DFT results

When a surface Rh atom (bonded to H and 9 Rh; level with the adsorbate-free surface's top heavy atom; one of 4 alike) beside reacted H2S (split into S (on Rh) and 2 × H (on Rh)) on bare Rh(111) (coverage 1.01 per nm²) is calculated with r2SCAN+rVV10 (remark: other products may be lower), the d(Rh–H) is 1.84 Å, the Rh-Rh bond length (min) is 2.63 Å and the longest Rh–Rh bond length is 2.74 Å.
We ran ωB97M-V//ωB97X-D3(BJ) on the gas-phase dissociation AlMe(Me-amd)⁻ → Al(Me-amd) + CH3⁻ (Me-amd: N,N'-dimethylacetamidinato) (remark: not checked against measurements) and found that its E$_{diss}$ at 0 K is 2.29 eV.
We ran CCSD(T)//ωB97X-D3(BJ) on electron-impact ion-pair formation from gas-phase GaClBr$_2$ giving GaClBr⁺ and Br⁻ (remark: not checked against measurements) and found that its 0 K thermochemical limit for the reaction is 8.23 eV.
We ran HSE06 on r2SCAN geometries on an O atom (bonded to 1 In, 1 Ga and 2 Zn; 2.61 Å from the defect) at an O vacancy holding two H (charge +2; as one H on metal and a hydroxyl; the missing O was bonded to 1 Ga and 3 Zn; nearest metals Ga at 1.8 Å, Zn at 2.1 Å, Zn at 2.3 Å, Zn at 2.8 Å and Zn at 3.3 Å) in amorphous In-Ga-Zn oxide (In:Ga:Zn = 1:3:6) (remark: such values missed their lab check; a learned potential made the glass; the structure isn't a minimum in HSE06; the sign means little, as η is near 1) and found that its ¹⁷O quadrupolar coupling constant C_Q is -2.93 MHz.
We ran binary-encounter-Bethe (BEB) theory on Hartree-Fock orbitals with an ωB97M-V threshold on gaseous CF2=CFCH=CH2 (name: 1,1,2-trifluoro-1,3-butadiene) (remark: not checked against measurements) and found that its total cross section for ionization by electron impact at 10 eV is 0.125 Å², its total cross section for ionization by electron impact at 12 eV is 0.418 Å², its total cross section for ionization by electron impact at 15 eV is 0.985 Å², its total cross section for ionization by electron impact at 20 eV is 2.26 Å², its total cross section for ionization by electron impact at 30 eV is 5.23 Å² and its total cross section for ionization by electron impact at 50 eV is 8.50 Å².
We ran r2SCAN+rVV10 on the reaction P-O + NH3 → P-NH2 + H-O of one molecule with one P-O bond in phosphosilicate glass (PSG) with P:Si = 1:8 (Si$_{32}$P$_4$O$_{74}$ model) (molecule still unreacted next to one typical bond of 1.56 Å, first shell of 4 O around the attacked P and 1 P + 1 Si around the departing O, whose bond angle is 143°) (remark: the glass is a bond-switching model; other bonds change too) and found that its net charge on the attacked P by Bader partitioning is 3.77 e, its AIM charge on the departing oxygen atom is -1.60 e, its Bader charge on the N atom of the molecule is -1.32 e and its transferred-H Bader charge is 0.46 e.
We ran PBEsol on r2SCAN geometries on interstitial He at the extrinsic stacking fault on (111) in Cu (Fm-3m) (remark: not checked against measurements) and found that its defect–fault interaction energy at the energetically preferred fault site, negative if attractive is -0.056 eV.
We ran r2SCAN with semicore states on an In atom (bonded to 6 O at 2.12 to 2.23 Å) in a-InGaZnO (In:Ga:Zn = 4:2:3) (pristine, quenched model 5) (remark: such values missed their lab check, which had only other elements; a learned potential made the glass) and found that its ¹¹⁵In C_Q is -119 MHz.
When the 180° domain wall on (010) in polar orthorhombic (Pca21) Hf0.929La0.036Ta0.036O2 (with the tetragonal pattern reversed and the polar layers in register, which is locally Pbca, one random arrangement of 168 sites) is calculated with HSE06 on r2SCAN+rVV10 geometries (remark: not checked against measurements; its three steps pass no Ta), the mean barrier for the wall to move one step, held flat (with oxygen crossing the cation plane) is 320 mJ/m².
When the aqueous cleavage of the P-O bond of PO(OH)2-OPO(OH)2 (a cluster model of phosphosilicate glass) by water (helped by H3PO4) (3 extra explicit H2O, [etchant] = 1 M, direct route, no adduct) is calculated with LC-ωPBE-D3(BJ)/SMD//B3LYP-D4 (remark: this method missed its lab check; the change with temperature is unreliable), the log10 of the pseudo-first-order Eyring rate constant per bond in s⁻¹ at 80 °C and 1 mol/L etchant is -5.9 and the log10 of the pseudo-first-order Eyring rate constant per bond in s⁻¹ at 160 °C and 1 mol/L etchant is -2.2.
When tetrakis(dimethylamido)hafnium adsorbed on a full inhibitor layer of aniline (bound by aniline → C6H6N* + H*; 4.5 per nm²), less one molecule per cell, on bare TiSi$_2$(001) in the C54 phase (simulation cell cross-section 1.57 nm²) is calculated with rev-vdW-DF2//r2SCAN+rVV10 (remark: not checked against measurements; other bonds change too; the slab has a lower form), the molecular ΔE$_{ads}$ (negative for binding) is -0.79 eV.
When an O atom (bonded to 1 In and 3 Zn; 3.66 Å from the defect) at an O vacancy (charge 0; the missing O was bonded to 1 In and 3 Zn; nearest metals Zn at 1.4 Å, Zn at 1.8 Å, Zn at 1.9 Å, In at 2.3 Å and Zn at 3.0 Å) in amorphous oxide of In and Zn in the atomic ratio 1:1 is calculated with HSE06 on r2SCAN geometries (remark: such values missed their lab check; a learned potential made the glass; the sign means little, as η is near 1), the ¹⁷O quadrupolar coupling constant C_Q is 3.17 MHz.
We ran LAK on r2SCAN geometries on an O atom (neighbours Ga at 1.82 Å (which has 3 O), In at 2.08 Å (5 O), In at 2.19 Å (6 O); 2.92 Å from the defect) at an O vacancy (charge +1; the missing O was bonded to 1 In, 1 Ga and 1 Zn; nearest metals Ga at 1.6 Å, Zn at 1.7 Å, In at 2.3 Å, Zn at 3.4 Å and In at 3.5 Å) in a-InGaZnO (In:Ga:Zn = 5:1:3) (remark: a learned potential made the glass; it may ionize in a larger cell; this form is never the stable one in HSE06) and found that its s-orbital spin population in the atom's PAW sphere is 0.006 electrons and its on-site p spin magnetisation within the PAW radius is 0.061 electrons.
We ran scalar-relativistic CCSD(T) on an isolated pair of neutral P and Mo atoms (lowest electronic state found, relative to the separate atoms) (remark: not checked against measurements) and found that its energy relative to the separated atoms at R = 0.2 Å is 11403.8 eV, its energy relative to the separated atoms at R = 0.25 Å is 6981.7 eV, its energy relative to the separated atoms at R = 0.3 Å is 4572.1 eV, its energy relative to the separated atoms at R = 0.35 Å is 3176.2 eV, its energy relative to the separated atoms at R = 0.4 Å is 2285.0 eV and its energy relative to the separated atoms at R = 0.45 Å is 1635.5 eV.
We ran ωB97X-D3(BJ) on the post-reaction complex of the ligand exchange MoOF$_4$ + SiH$_2$Cl$_2$ → MoOClF$_3$ + SiH$_2$ClF in the gas phase (multiplicity: singlet) and found that its entropy relative to the separated reactants at 298 K and 1 bar is -142.4 J/(mol K) and its sum of Hirshfeld atomic charges Σq over the fragment from reactant 1 is -0.05 e.
When the gas-phase reaction BMe3(OH2) → BMe3 + H2O is calculated with PBE0-D3(BJ), the reactant B-O distance to the leaving group is 1.843 Å, the overall Wiberg-Mayer bond order between the leaving ligand and the rest of the complex is 0.41, the compliance-based force constant of the bond that breaks is 26 N/m, the Σq_Bader over the atoms of the leaving ligand, reactant state is 0.06 e and the D$_e$ (frozen fragment geometries) is 50 kJ mol⁻¹.
We ran r2SCAN on an O atom (bonded to 1 In and 2 Ga; 3.46 Å from the defect) at an O vacancy (charge +2; the missing O was bonded to 1 In and 2 Ga; nearest metals Ga at 1.7 Å, Ga at 1.8 Å, In at 2.1 Å, Ga at 3.0 Å and Ga at 3.2 Å) in amorphous oxide of In and Ga in the atomic ratio 1:1 (remark: such values missed their lab check; a learned potential made the glass) and found that its ¹⁷O quadrupolar coupling constant C_Q is 5.55 MHz and its quadrupolar asymmetry parameter η$_Q$ is 0.45.
When the gas-phase ligand exchange Rh(CH2CHCHCH2)Cp + Al(CH3)3 → Rh(CH2CHCHCH2)(CH3) + Al(CH3)2Cp is calculated with ωB97X-D3(BJ), the bond length r(Rh–C) (reactant 1, reacting bond) is 2.20 Å, the Rh-C Mayer BO (reacting bond, reactant 1) is 1.89, the q$_{Hirshfeld}$(Rh) in the first reactant is 0.34 e, the length of the reacting Al–C bond in the second reactant is 1.96 Å, the Mayer bond order of the reacting Al-C bond in the second reactant is 1.05 and the q(Al) (Hirshfeld, second reactant) is 0.59 e.
When an isolated system of one neutral carbon atom and one neutral thallium atom (lowest electronic state found, relative to the separated-atom limit) is calculated with scalar-relativistic MP2 (remark: not checked against measurements), the energy relative to the separated atoms at R = 0.2 Å is 7675.4 eV, the energy relative to the separated atoms at R = 0.3 Å is 3130.1 eV, the energy relative to the separated atoms at R = 0.35 Å is 2117.3 eV, the energy relative to the separated atoms at R = 0.4 Å is 1482.3 eV, the energy relative to the separated atoms at R = 0.45 Å is 1071.6 eV and the energy relative to the separated atoms at R = 0.5 Å is 793.3 eV.
We ran rev-vdW-DF2 on adsorbed Mo(CO)3 on Mo(110) with preadsorbed O at 11.4 atoms/nm² (simulation cell of 1.75 nm² in the surface plane) (remark: this method missed its lab check on clean surfaces; the layer rearranges into a higher form than its reference, and a lower one may exist; the layer has a lower arrangement that the search missed; the clean surface's cell may differ in width) and found that its E$_{ads}$ − E$_{ads}$(clean surface), positive if weaker is 2.91 eV.
When chlorine incorporated in place of oxygen in an amorphous oxide of In, Ga and Zn in the atomic ratio 4:1:1 (fourfold O site in the pristine host, with Zn at 1.96 Å and In at 2.09, 2.14 and 2.20 Å) is calculated with HISS (remark: a learned potential made the glass; not checked against measurements; one site in one model; the ion has left its site, so it's more like an interstitial near a neutral vacancy; includes a lasting rearrangement of the glass), the E$_{CBM}$ - E(1−/1+) is -0.69 eV.
When InP (F-43m) with C on 3.7% of the P sites (7.3×10²⁰ cm⁻³) (periodic array of neutral dopants, at the undoped r2SCAN+rVV10 lattice, no spin-orbit coupling) is calculated with LAK on r2SCAN geometries (remark: not checked against measurements), the ΔE$_C$ on doping, lowest sublevel of the split edge is -0.120 eV, the spectral weight of the lowest CBM-derived level is 90 %, the shift with doping of the next-to-lowest level of the split conduction band minimum (CBM) is 0.603 eV and the spectral weight of the second-lowest sublevel of the split CBM is 9 %.
When the reaction [Zn(H$_2$O)$_6$]²⁺ + C$_2$H$_6$O$_2$ ⇌ [Zn(C$_2$H$_6$O$_2$)(H$_2$O)$_4$]²⁺ + 2 H$_2$O in aqueous solution (ligand, in any protonation state: ethylene glycol) is calculated with r2SCAN-D4/SMD//B3LYP-D4 with no outer waters (remark: the same calculation in ωB97M-V/SMD missed its lab check; the method's mean absolute error on like measurements is 8.8 log units), the log10 of the complex formation constant at 25 °C is 0.1.
We ran r2SCAN on r2SCAN+rVV10 geometries on a surface Co atom (bonded to 9 Co, and to 2 C and Mo of the adsorbate; 0.2 Å above the adsorbate-free surface's top heavy atom) beside intact adsorbed Mo(CO)6 on pristine Co(0001) (θ = 1.19 nm⁻²) (remark: at best metastable, as a reacted form is lower) and found that its Co Bader charge (ground state) is 0.14 e, its Bader charge on Co in the core-hole state, including the charge of the hole is 0.04 e, its ground-state μ$_{spin}$(Co) is 1.50 Bohr magnetons and its Co local magnetic moment (spin part, with core hole) is 0.31 Bohr magnetons.
We ran PBEsol on tantalum (Ta) (Im$\bar{3}$m, cubic) (under uniaxial compression along [100], all other stress components relaxed) and found that its compressive Cauchy stress at a compressive strain of 0.8% is 1.27 GPa, its compressive Cauchy stress at a compressive strain of 2% is 3.24 GPa, its compressive Cauchy stress at a compressive strain of 4% is 6.32 GPa, its compressive Cauchy stress at a compressive strain of 6% is 7.73 GPa, its compressive Cauchy stress at a compressive strain of 8% is 9.86 GPa and its compressive Cauchy stress at a compressive strain of 10% is 13.5 GPa.
We ran r2SCAN + Boltzmann transport with a constant relaxation time on ZnIr$_2$B$_2$ (I4/mmm, tetragonal) (r2SCAN-relaxed structure) (remark: this method missed its lab check on Hall coefficients for a constant mean free path; so anisotropic that a polycrystal's value can lie far from the mean) and found that its low-field ordinary Hall constant at 295 K for a field applied along the a direction (positive if hole-like) is 33.8 ×10⁻¹⁰ m³/C, its R$_H$ (ordinary, B → 0, B ∥ c, T = 295 K, negative if electron-like) is -1.10 ×10⁻¹⁰ m³/C and its direction-averaged ordinary low-field Hall coefficient R$_H$ at 295 K (negative for electrons) is 22.2 ×10⁻¹⁰ m³/C.
We ran HSE06 + Boltzmann transport with a constant mean free path on Hf3Cu4Si4 (Immm) (r2SCAN structure, axes a < b < c) (remark: the same calculation in r2SCAN missed its lab check) and found that its low-field ordinary Hall constant at 295 K for a field applied along the a direction (positive if hole-like) is -1.06 ×10⁻¹⁰ m³/C, its initial slope dρ_H/dB of the ordinary Hall resistivity for B ∥ b at 295 K (negative if electron-like) is 2.40 ×10⁻¹⁰ m³/C, its R$_H$ (ordinary, B → 0, B ∥ c, T = 295 K, negative if electron-like) is 6.00 ×10⁻¹⁰ m³/C and its direction-averaged ordinary low-field Hall coefficient R$_H$ at 295 K (negative for electrons) is 2.44 ×10⁻¹⁰ m³/C.
When an O atom (bonded to 2 In and 2 Zn; 3.00 Å from the defect) at an O vacancy holding two H (charge +2; as one H on metal and a hydroxyl; the missing O was bonded to 1 In and 3 Zn; nearest metals Zn at 1.9 Å, Zn at 2.0 Å, Zn at 2.4 Å, In at 2.6 Å and Ga at 3.1 Å) in a-InGaZnO (In:Ga:Zn = 1:1:4) is calculated with r2SCAN (remark: not checked against measurements; a learned potential made the glass; without the cell's charged background, about 0.2 eV higher per unit of positive charge; with the core hole its sign may differ), the initial-state O 1s core-level binding energy shift relative to the O average in the defect-free film is 0.32 eV and the initial-state O 1s core-level binding energy shift relative to the same atom in the defect-free structure is 0.09 eV.
When charge-compensated Al/Ce co-doped polar orthorhombic HfO$_2$ (Pca2_1) with Al on 6.25% and Ce on 3.12% of cation sites and vacancies on 1.56% of O sites (stress-free, single Hf$_{29}$Al$_2$CeO$_{63}$ special quasirandom structure, collective polarization reversal through the nonpolar tetragonal intermediate) is calculated with PBEsol (remark: the same calculation in r2SCAN+rVV10 missed its lab check; the tetragonal structure is distorted; real films switch at far lower fields), the E$_c$ (intrinsic, max. path slope, forward) is 12.9 MV/cm and the intrinsic coercive field from the maximum slope of the switching path, backward is 10.8 MV/cm.
We ran CCSD(T)//ωB97X-D3(BJ) on the ligand redistribution AlCl3(g) + AlI3(g) → AlCl2I(g) + AlClI2(g) (remark: not checked against measurements) and found that its ΔH$_r$(T = 298 K) is 2.6 kJ mol⁻¹.
We ran ωB97M-V//ωB97X-D3(BJ) on the removal of one chlorine atom from an isolated TaOCl$_3$ molecule to leave TaOCl$_2$ (remark: not checked against measurements) and found that its bond strength (BDE, 0 K) is 4.83 eV.
When an In atom (neighbours O at 2.13, 2.14, 2.16, 2.17, 2.22 and 2.43 Å; nearest metal Ga at 3.06 Å; 3.64 Å from the defect) at an O vacancy (charge +1; the missing O was bonded to 3 Ga; nearest metals Ga at 1.5 Å, Ga at 2.4 Å, Ga at 2.7 Å, Ga at 2.8 Å and Ga at 3.1 Å) in amorphous oxide of In and Ga in the atomic ratio 1:5 is calculated with LAK on r2SCAN geometries (remark: a learned potential made the glass; it may ionize in a larger cell; this form is never the stable one in HSE06), the s-orbital spin population in the atom's PAW sphere is 0.003 electrons, the on-site p spin magnetisation within the PAW radius is 0.000 electrons and the d spin density integrated over the atom's PAW sphere is 0.000 electrons.